Simulation summary

CaO₆PbTi₂ in Amm2 by PBE+U => V/N 13.3 Å³ per atom